{"formula": "CuAlSiSe4", "sg": "Ama2", "xc": "DFT-PBE", "remark": "doubtful", "near-Fermi-level density of states (DOS, window half-width ≈ 0.4 eV) [states/eV per atom]": 0.285}
{"formula": "SnSi2O6", "sg": "C2", "case": "-1.2% (010) biaxial strain", "xc": "rigid-ion Morse (force field)", "remark": "doubtful: it relaxed to a cell whose proportions differ from the given one's by over 8%", "V/N [Å^3/atom]": 14.5}
{"formula": "W2MoS3Se3", "sg": "Cm", "case": "-1.5% biaxial strain in the (001) plane", "xc": "PBE+D3(BJ)", "largest S–ligand distance in the first coordination shell [Å]": 2.409, "lattice strain Δd/d_0 of the (001) planes [%]": 0.881}
{"formula": "ordered Sc0.5Ga0.5N", "sg": "P-4m2", "xc": "DFT-PBEsol", "cell parameter a [Å]": 3.310, "c-axis lattice parameter [Å]": 4.676, "ρ_calc [g cm⁻³]": 4.626, "mean nearest-neighbour (NN) spacing [Å]": 2.005, "minimum distance from Sc to its nearest neighbors [Å]": 2.071, "largest Sc–ligand distance in the first coordination shell [Å]": 2.071}
{"formula": "Al2LaGe2", "sg": "P-3m1", "case": "(0001)-plane biaxial strain: +1.5%, cell clamped out of plane", "xc": "DFT-PBEsol", "lowest Γ-point phonon frequency excluding acoustic modes (imaginary reported as negative) [cm⁻¹]": 96.83}
{"formula": "HgCd2SeTe2", "sg": "P3m1", "case": "+1.5% (0001) biaxial strain", "xc": "DFT-PBEsol", "strain-induced change in total energy [meV/atom]": 2.824, "mean in-plane stress σ_∥ (positive = tensile) [GPa]": 0.986}
{"formula": "VInSe4", "sg": "P21/c", "case": "FM state", "xc": "DFT (r2SCAN)", "near-Fermi-level density of states (DOS, window half-width ≈ 0.4 eV) [states/eV per atom]": 0.362, "degree of spin polarisation around E_F [%]": -1.94, "largest atomic spin magnetic moment [Bohr magnetons]": 2.005}
{"formula": "WNb2TaP4", "sg": "R3m", "xc": "PET-OMAD-S (machine-learned potential)", "remark": "without LO-TO splitting", "highest Γ-point phonon frequency [cm⁻¹]": 420}
{"formula": "Na2As2SnS6", "sg": "P-3", "xc": "SevenNet-0 (machine-learned potential)", "V/N [Å^3/atom]": 23.8}
{"formula": "ordered In0.5Ga0.5P0.5Sb0.5", "sg": "P3m1", "case": "-1.2% (0001) biaxial strain", "xc": "PET-OMat-S (machine-learned potential)", "strain-induced change in total energy [meV/atom]": 2.930, "mean in-plane stress σ_∥ (positive = tensile) [GPa]": -1.424}
{"formula": "orthorhombic zinc silicon nitride", "case": "-1.5% [100] uniaxial strain", "xc": "HSE06@PBE", "theoretical band gap [eV]": 5.01}
{"formula": "InGa2AlO6", "sg": "R3", "case": "-3% uniaxial strain along [11-20], other dimensions held", "xc": "DFT-PBEsol", "conduction-band effective mass [mₑ]": 0.27}